Relaxed structures from a DFT study of randomly placed Pt atoms on W sites in W (Im-3m); 12.0 per 100 lattice sites

They can include metastable forms, forms that only their symmetry keeps from distorting, and reference structures, such as a clean host or a free molecule. Many lattices were held, and may come from another functional. Learned potentials proposed many of the starting structures, and made any amorphous part.

A periodic cell (24 Pt and 176 W atoms), relaxed in PBEsol with the lattice free:
200
Lattice="-3.1304 -6.2727 -12.6398 3.1307 -12.55 6.3221 -14.0889 -1.5693 4.7411" pbc="T T T"
W -4.696 -7.82 -11.088
W -6.25 -9.383 -9.47
W -3.134 -9.386 -9.49
W -6.271 -6.248 -9.487
W -3.198 -6.273 -9.425
Pt -1.499 -14.294 -7.932
W -7.805 -10.997 -7.895
W -4.728 -11.008 -7.887
W -1.626 -10.98 -7.946
W -14.109 -7.873 -7.89
W -11.017 -7.878 -7.914
W -4.676 -7.854 -7.891
W -7.792 -7.805 -7.943
W -4.704 -4.689 -7.892
Pt -1.553 -7.895 -7.785
W -9.449 -12.548 -6.371
W -6.355 -15.721 -6.257
W -3.149 -15.691 -6.284
W -3.117 -12.555 -6.329
W -6.301 -12.506 -6.277
W -12.48 -9.475 -6.293
Pt -9.338 -9.365 -6.347
W -6.322 -9.411 -6.321
W -3.178 -9.447 -6.297
W -15.647 -9.342 -6.257
W -12.579 -6.323 -6.33
W -9.402 -6.348 -6.318
W -6.259 -6.277 -6.322
W -3.121 -6.223 -6.252
Pt -12.476 -12.605 -6.199
W -1.43 -7.913 -4.883
W -4.712 -14.109 -4.755
W -1.592 -14.137 -4.814
W -1.604 -10.999 -4.781
W -4.717 -7.866 -4.789
W -7.798 -4.728 -4.767
W -4.707 -4.693 -4.753
W -7.91 -17.261 -4.75
W -4.738 -17.242 -4.71
W -1.528 -17.241 -4.72
W -14.107 -14.141 -4.675
W -7.828 -14.104 -4.736
W -14.104 -10.967 -4.742
W -10.906 -10.972 -4.688
W -7.823 -11 -4.696
W -4.703 -10.985 -4.717
W -10.982 -7.847 -4.7
W -7.803 -7.81 -4.692
W -1.59 -4.643 -4.744
W -10.9 -14.13 -4.608
W -14.02 -7.872 -4.638
W -12.485 -12.553 -3.267
Pt -3.058 -6.432 -3.265
W -9.464 -18.81 -3.196
W -6.305 -18.835 -3.17
W -12.45 -15.823 -3.208
W -3.165 -15.676 -3.162
Pt 0.018 -12.559 -3.182
W -3.083 -12.536 -3.15
W -0.029 -9.515 -3.184
W -9.385 -9.392 -3.168
W -6.253 -9.401 -3.154
W -3.113 -9.359 -3.177
W -15.716 -6.25 -3.227
W -12.458 -6.216 -3.212
W -3.178 -3.197 -3.171
W -6.295 -3.131 -3.156
W -6.329 -15.689 -3.122
W -0.049 -15.568 -3.13
W -9.365 -12.588 -3.148
W -6.229 -12.549 -3.132
W -12.55 -9.47 -3.091
W -6.191 -6.264 -3.129
W -9.356 -6.225 -3.145
Pt -9.315 -15.66 -2.978
Pt -14.02 -14.125 -1.686
Pt -14.067 -7.644 -1.701
W -4.713 -17.253 -1.577
W -4.696 -14.114 -1.588
W -1.599 -14.109 -1.566
W -14.071 -11.219 -1.63
W -10.925 -11.009 -1.598
W -7.814 -10.967 -1.567
W -4.671 -10.97 -1.574
W -1.558 -10.959 -1.563
W -4.679 -7.857 -1.572
W -1.46 -7.882 -1.577
W -10.955 -7.827 -1.601
W -7.819 -7.829 -1.561
W -14.09 -4.701 -1.586
W -4.655 -4.723 -1.574
W -1.53 -4.672 -1.582
Pt -1.569 -1.53 -1.622
W -14.07 -20.35 -1.535
W -14.059 -17.259 -1.51
W -10.967 -17.314 -1.543
W -7.815 -17.345 -1.54
W -11.04 -14.113 -1.538
W -7.787 -14.071 -1.519
W -10.988 -4.739 -1.55
W -7.769 -4.738 -1.535
Pt -12.667 -9.439 -0.168
W -9.397 -3.122 -0.053
W -12.473 -15.786 -0.008
W -9.38 -15.69 -0.028
W -6.26 -15.707 0.037
W -3.143 -15.675 0.002
W 0.007 -15.623 0.004
W -9.392 -12.551 -0.009
W -12.492 -12.526 -0.019
W -6.226 -12.539 0.034
W -3.083 -12.532 0.038
W -9.424 -9.404 -0.039
W -6.27 -9.415 0.008
W -3.099 -9.382 -0.015
W -12.536 -6.313 0.023
W -9.396 -6.26 0.024
W -3.113 -3.183 0.03
W -6.246 -3.128 0.015
W 0.033 -3.137 0.02
Pt 0.028 -12.582 0.089
W 0.012 -9.486 0.074
W -6.193 -6.283 0.065
Pt -3.087 -6.327 0.104
W -0.069 -6.262 0.06
Pt -12.498 -18.86 0.167
W -7.825 -17.279 1.53
W -10.952 -10.96 1.545
W -11.051 -7.92 1.492
W -7.845 -7.846 1.544
W -11.041 -4.639 1.52
W -10.917 -17.226 1.623
W -1.595 -14.169 1.614
W -11.011 -14.102 1.582
W -7.842 -14.086 1.564
W -4.693 -14.106 1.553
W -7.838 -10.96 1.589
W -4.728 -10.991 1.582
W -1.596 -10.94 1.59
W -4.674 -7.957 1.57
W -14.168 -7.851 1.574
W -14.077 -4.751 1.574
W -7.815 -4.699 1.591
W -1.535 -4.657 1.619
W -4.7 -4.582 1.57
W -7.837 -1.588 1.61
W -4.702 -1.535 1.58
W 1.576 -14.146 1.67
W 1.58 -10.944 1.653
W -1.526 -7.891 1.687
Pt -9.608 -6.245 2.965
W -9.359 -15.67 3.137
W -9.4 -12.54 3.126
W -0.102 -12.515 3.14
W -9.458 -9.342 3.093
Pt -6.123 -6.355 3.091
W -3.177 -6.227 3.054
W -9.432 -3.179 3.135
Pt -6.295 -15.76 3.179
W -12.472 -15.686 3.179
W -6.224 -12.567 3.22
W -12.479 -12.458 3.164
Pt -12.568 -9.474 3.234
W -3.18 -9.492 3.152
W -6.297 -9.366 3.203
W 0.004 -9.435 3.175
W -12.507 -6.303 3.162
W -0.023 -6.25 3.178
W -6.268 -3.167 3.213
W -12.598 -3.105 3.168
Pt -3.112 -12.499 3.278
W -7.984 -7.708 4.541
W -11.014 -14.092 4.739
W -7.93 -14.119 4.699
W 1.641 -10.971 4.747
W -7.899 -10.933 4.693
W -4.534 -7.804 4.745
Pt -1.7 -7.83 4.736
W -7.904 -4.738 4.656
W -4.609 -14.21 4.762
W -1.49 -14.15 4.786
W -4.755 -10.908 4.785
W -1.526 -10.904 4.812
W -11.005 -7.861 4.786
W -10.971 -4.688 4.764
Pt -10.82 -10.932 4.887
Pt -6.377 -9.144 6.122
Pt -6.257 -12.679 6.202
W -9.418 -15.68 6.296
W -3.179 -12.557 6.283
W -0.015 -12.513 6.337
W -9.268 -9.223 6.328
W -12.454 -6.258 6.326
W -9.269 -12.566 6.355
W -12.554 -9.364 6.359
W -10.858 -10.95 7.74
W -10.977 -14.107 7.824
W -7.698 -10.889 7.792
W -7.803 -14.187 7.926
Pt -9.376 -12.497 9.352

A periodic cell (24 Pt and 176 W atoms), relaxed in PBEsol with the lattice free:
200
Lattice="0.0087 -6.2681 -12.5912 -12.5851 -6.2738 3.1594 -6.2774 12.5321 -6.2891" pbc="T T T"
Pt -7.844 4.556 -17.316
W -15.713 0.038 -15.709
W -12.581 0.037 -15.716
W -9.38 0.035 -15.725
W -9.466 3.101 -15.653
W -6.186 3.073 -15.688
W -12.599 3.155 -15.713
W -6.274 6.266 -15.685
W -7.826 4.681 -14.278
W -17.357 -1.566 -14.164
W -10.996 -1.585 -14.165
W -14.113 -1.536 -14.177
W -11.02 1.542 -14.163
W -7.812 1.54 -14.167
W -4.697 4.684 -14.154
W -11.013 4.766 -14.16
W -7.854 -1.56 -14.12
W -4.683 -1.569 -14.148
W -17.336 1.504 -14.108
W -4.696 1.536 -14.137
W -14.11 1.55 -14.097
W -15.691 -6.251 -12.586
W -12.572 -6.28 -12.574
W -0.002 -6.262 -12.591
W -6.272 -3.2 -12.603
W -3.122 -3.154 -12.587
Pt -15.645 -3.135 -12.629
W -12.611 -3.141 -12.572
W -15.707 -0.055 -12.578
W -12.572 -0.001 -12.568
W -9.431 0.029 -12.58
W -6.276 -0.024 -12.595
W -3.139 -0.039 -12.626
W -15.703 3.129 -12.611
W -12.53 3.146 -12.573
Pt -9.415 3.149 -12.6
W -6.3 3.157 -12.571
W -9.271 6.144 -12.56
Pt -6.303 6.293 -12.574
W -9.439 -3.15 -12.522
W -6.239 9.322 -12.548
W -10.989 -7.837 -11.051
W -4.688 -1.559 -11.067
W -11.017 -1.543 -11.052
W -14.14 -7.857 -11.001
W -4.681 -7.866 -10.996
W -11.002 -4.74 -11.037
W -7.852 -4.683 -10.973
W -4.66 -4.737 -11.032
W -1.575 -4.705 -11.013
W -7.832 -1.606 -11.003
W -1.579 -1.574 -10.992
W -7.801 1.517 -11.017
W -4.658 1.549 -11.011
W -17.295 1.573 -11.033
W -14.159 1.576 -11.002
W -11.006 1.559 -11.001
W -11.016 4.733 -10.978
W -4.637 4.663 -10.985
W -7.864 7.865 -10.998
W -7.842 -7.818 -10.867
W -14.126 -4.728 -10.916
W -14.127 -1.535 -10.923
W -14.175 4.724 -10.947
W -7.787 4.656 -10.925
W -12.537 -6.328 -9.469
W -3.12 -6.261 -9.478
W -6.279 -6.223 -9.492
W -15.75 -3.134 -9.489
W -12.526 -3.112 -9.464
W -6.287 -0.062 -9.472
W -15.809 0.046 -9.467
W -15.75 3.12 -9.468
W -9.37 3.071 -9.534
W -12.591 3.153 -9.458
W -9.363 6.291 -9.457
W -6.254 6.258 -9.456
W -12.587 6.374 -9.499
W -12.539 -9.413 -9.436
W -9.433 -6.257 -9.428
Pt -9.551 -3.073 -9.359
Pt -6.136 -3.122 -9.374
W -3.318 -3.075 -9.409
W -9.43 -0.066 -9.428
W -3.198 -0.078 -9.44
W -12.565 0.067 -9.433
W -6.24 3.076 -9.42
W -3.134 3.103 -9.436
W -6.27 9.405 -9.439
Pt -9.473 -9.471 -9.295
Pt -10.941 4.691 -8.016
Pt -14.164 -4.784 -7.881
W -11.101 -4.734 -7.887
W -1.647 -4.625 -7.915
Pt -1.426 -1.624 -7.876
W -7.824 -1.541 -7.856
Pt -14.181 -1.437 -7.855
W -14.151 1.601 -7.859
W -10.99 1.648 -7.869
W -7.864 1.553 -7.894
W -7.857 4.652 -7.888
W -4.714 4.669 -7.856
Pt -14.29 4.76 -7.905
W -11.015 7.774 -7.872
W -7.841 7.834 -7.892
W -11.032 -7.811 -7.836
W -7.841 -7.791 -7.806
W -7.828 -4.687 -7.843
W -11.098 -1.466 -7.814
W -4.731 1.471 -7.843
W -17.254 1.584 -7.814
W -17.241 4.716 -7.845
W -4.717 7.82 -7.845
Pt -4.619 -4.853 -7.725
Pt -4.831 -1.396 -7.649
W -9.493 -3.136 -6.434
W -12.568 -9.454 -6.325
W -12.554 -6.299 -6.308
W -9.444 -6.262 -6.313
W -6.324 -6.287 -6.269
W -12.585 -3.118 -6.309
W -6.317 -3.146 -6.276
W -3.132 -3.11 -6.259
W -9.419 0.028 -6.291
W -3.063 0.024 -6.299
W -12.549 0.091 -6.26
W -6.272 3.081 -6.258
W -3.106 3.117 -6.309
W -12.581 3.162 -6.307
W -9.414 3.186 -6.306
W -6.32 6.224 -6.304
W -12.469 6.261 -6.292
Pt -9.385 6.285 -6.262
W -9.477 9.317 -6.316
W -6.247 9.35 -6.321
W -15.743 0.038 -6.24
W -15.722 3.155 -6.217
W -15.734 6.357 -6.231
Pt -6.53 0.007 -6.028
W -14.171 -4.753 -4.767
W -11.097 -4.73 -4.833
W -4.67 -4.735 -4.836
W -7.909 -4.622 -4.763
W -14.135 -1.571 -4.755
W -4.631 -1.532 -4.807
W -4.675 4.709 -4.758
W -11.038 -7.85 -4.699
W -1.527 -1.558 -4.729
W -10.971 -1.524 -4.696
W -4.617 1.535 -4.743
W -14.156 1.592 -4.714
W -11.002 1.653 -4.697
W -7.953 1.667 -4.693
W -17.277 4.701 -4.692
W -14.125 4.727 -4.735
W -7.895 4.694 -4.696
W -14.114 7.833 -4.701
W -11.04 7.833 -4.698
W -4.73 7.799 -4.725
W -7.843 7.88 -4.676
Pt -8.031 -1.763 -4.612
Pt -10.984 4.639 -4.566
W -9.505 -6.172 -3.201
W -12.552 -3.159 -3.185
Pt -6.119 -3.143 -3.197
W -3.174 -3.142 -3.156
W -12.566 0.02 -3.197
W -3.123 -0.004 -3.162
W -9.411 0.116 -3.168
Pt -6.214 3.127 -3.168
W -3.146 3.147 -3.154
W -6.259 6.191 -3.161
W -12.554 -6.241 -3.111
Pt -9.611 -3.352 -3.142
W -15.709 -0.003 -3.144
W -6.271 0.008 -3.137
W -15.711 3.147 -3.082
W -12.606 3.122 -3.101
W -9.378 3.135 -3.039
W -7.971 -1.635 -1.832
W -7.811 -4.816 -1.558
W -14.123 -4.694 -1.56
W -14.111 -1.583 -1.59
W -4.644 -1.562 -1.574
W -1.564 -1.585 -1.552
Pt -11.018 -1.503 -1.61
W -14.12 1.512 -1.57
W -4.672 1.526 -1.553
W -1.563 1.558 -1.559
W -11.044 -4.691 -1.49
W -11.006 1.539 -1.536
W -7.874 1.561 -1.546
Pt -6.449 -0.174 -0.092
W -12.588 -6.289 0.027
W -12.587 -3.152 0.022
W -6.351 -3.07 -0.045
Pt -9.263 -3.043 0
W -9.322 -0.07 0.015
W -3.149 -0.015 -0.005
W -11.019 -4.677 1.584

A periodic cell (24 Pt and 176 W atoms), relaxed in PBEsol with the lattice free:
200
Lattice="-0.0017 12.5298 6.2858 -0.0051 6.2763 -12.5945 -15.7241 0.0042 -0.0042" pbc="T T T"
W -3.145 6.284 -12.574
Pt -12.5 6.301 -12.506
Pt -7.82 7.923 -11.051
W -4.736 7.836 -10.998
W -1.564 7.841 -10.997
Pt -14.273 7.903 -10.96
W -10.931 7.896 -10.919
W -12.568 6.248 -9.562
W -9.405 6.257 -9.466
W -0.03 6.232 -9.416
W -6.291 6.304 -9.415
W -3.164 6.276 -9.435
W -3.193 9.387 -9.447
W -0.066 9.435 -9.409
W -12.547 9.482 -9.448
W -9.389 9.532 -9.434
W -15.686 12.552 -9.443
W -12.547 12.553 -9.409
Pt -6.193 9.486 -9.281
Pt -1.697 14.054 -7.958
W -14.104 4.737 -7.922
W -11.012 4.731 -7.853
W -7.878 4.725 -7.874
W -4.736 4.692 -7.868
W -1.623 4.735 -7.86
W -14.112 7.848 -7.914
Pt -11.04 7.788 -7.862
W -7.926 7.838 -7.865
W -14.19 10.978 -7.909
W -1.656 11.037 -7.861
W -4.729 14.094 -7.947
W -14.167 14.15 -7.854
W -10.995 14.157 -7.852
Pt -7.762 14.175 -7.858
W -4.704 7.799 -7.824
W -1.566 7.856 -7.826
W -11.01 10.941 -7.822
W -7.845 11.029 -7.803
Pt -4.594 11.186 -7.751
W -15.699 9.454 -6.353
W -9.458 12.503 -6.366
W -0.13 15.719 -6.425
W -9.43 15.756 -6.36
W -12.669 3.185 -6.263
W -9.433 3.193 -6.267
W -15.7 6.189 -6.329
W -3.172 6.242 -6.256
W -12.616 6.277 -6.28
W -9.423 6.269 -6.271
W -6.299 6.266 -6.294
W -9.426 9.441 -6.287
W -6.299 9.399 -6.332
W -3.197 9.385 -6.307
W -12.619 9.462 -6.275
W -15.688 12.506 -6.299
Pt -12.694 12.539 -6.289
W -12.584 15.677 -6.341
W -6.232 15.695 -6.255
W -0.025 18.768 -6.324
W -6.329 12.537 -6.248
W -3.099 12.641 -6.187
Pt -3.184 15.626 -6.219
W -11.03 7.862 -4.762
Pt -1.453 7.917 -4.811
Pt -10.897 14.121 -4.768
W -7.921 14.138 -4.76
Pt -14.303 14.303 -4.756
W -7.831 17.28 -4.76
W -4.759 4.626 -4.742
W -14.164 4.727 -4.672
W -11.026 4.713 -4.716
W -7.861 4.695 -4.706
W -1.592 4.705 -4.716
W -7.876 7.841 -4.729
W -4.735 7.837 -4.715
W -14.193 7.855 -4.737
W -1.58 10.943 -4.731
W -14.186 10.973 -4.676
W -10.999 11.003 -4.699
W -7.873 10.994 -4.723
W -4.717 10.958 -4.741
W -4.781 14.068 -4.677
W -1.487 14.11 -4.686
W -14.22 17.206 -4.741
W -10.966 17.187 -4.695
W -4.725 17.276 -4.716
W -1.568 17.25 -4.703
W -12.585 12.568 -3.269
W -15.723 3.116 -3.196
W -9.444 3.133 -3.157
W -6.293 6.232 -3.19
Pt -3.111 6.336 -3.205
W -9.442 9.407 -3.156
W -6.331 9.431 -3.214
W -3.158 12.51 -3.162
W -12.563 15.725 -3.181
W -9.423 15.703 -3.156
W -6.319 15.68 -3.158
W -3.174 15.655 -3.184
W -12.586 3.13 -3.141
W -6.31 3.093 -3.1
W -3.112 3.164 -3.121
W -0.013 6.237 -3.128
W -12.587 6.289 -3.141
W -9.44 6.281 -3.15
W -15.71 9.409 -3.081
W -12.58 9.424 -3.146
W -3.163 9.398 -3.121
W -15.712 12.517 -3.136
W -9.438 12.517 -3.149
W -6.325 12.539 -3.141
W -0.054 15.684 -3.043
W -4.61 1.452 -1.69
W -14.051 14.066 -1.653
W -1.551 1.545 -1.57
W -10.998 1.59 -1.594
W -14.144 4.68 -1.562
W -11.023 4.719 -1.583
W -7.9 4.698 -1.596
W -4.683 4.727 -1.646
W -1.55 4.687 -1.555
W -14.148 7.83 -1.572
W -7.839 7.823 -1.573
Pt -4.819 7.808 -1.566
W -1.511 7.817 -1.59
W -11.005 7.854 -1.589
W -14.141 10.976 -1.562
W -11.023 11.019 -1.579
W -7.879 10.952 -1.581
W -4.753 10.95 -1.608
W -1.564 10.952 -1.62
W -7.929 14.1 -1.592
W -4.754 14.087 -1.552
W -1.615 14.08 -1.591
W -14.167 1.549 -1.545
W -7.95 1.596 -1.487
Pt -10.988 14.147 -1.457
Pt -6.114 3.086 -0.161
W -0.031 3.13 -0.053
W -3.119 6.281 -0.079
W -3.139 12.456 -0.068
Pt -15.645 15.652 -0.083
W -3.117 15.681 -0.053
W -6.254 0.033 -0.028
W -12.559 3.071 -0.009
W -3.176 3.117 -0.026
W -9.479 3.171 -0.012
W -12.573 6.242 0.009
W -6.331 6.151 -0.008
W -15.71 6.256 -0.005
W -9.438 6.258 0.026
W -12.597 9.407 -0.005
W -9.435 9.376 -0.025
W -6.271 9.424 -0.013
W -0.024 9.408 0.046
W -12.608 12.519 0.007
W -9.423 12.494 0.031
W -6.332 12.52 -0.015
W -15.72 12.585 -0.016
W -6.335 15.661 -0.034
Pt -3.15 9.416 0.062
W -7.8 4.578 1.5
W -4.681 4.687 1.546
W -1.538 7.73 1.545
W -4.762 7.785 1.509
W -1.574 11.044 1.524
W -11.013 14.105 1.537
W -7.888 14.127 1.536
Pt -4.654 14.083 1.538
W -14.149 4.656 1.567
W -11.029 4.697 1.563
W -1.567 4.668 1.566
W -14.135 7.79 1.572
W -7.849 7.81 1.554
W -11.028 7.856 1.563
W -7.885 10.916 1.55
W -14.139 10.975 1.561
W -11.018 10.965 1.572
W -4.759 11.049 1.601
W -14.143 14.078 1.601
W -1.61 14.107 1.563
W -3.121 9.362 2.95
W -3.185 6.231 2.968
W -6.243 9.353 3.014
Pt -9.416 6.214 3.083
W -6.336 6.182 3.064
W -12.61 9.407 3.149
W -9.444 9.359 3.107
Pt -0.019 9.453 3.118
W -15.699 12.496 3.146
W -9.405 12.509 3.144
W -3.019 12.501 3.106
Pt -6.429 12.621 3.136
W -12.558 12.521 3.175
Pt -4.711 10.947 4.612
W -7.795 10.9 4.715
W -10.992 10.959 4.691
W -1.699 10.955 4.694
W -14.155 10.957 4.765
W -9.457 12.531 6.271
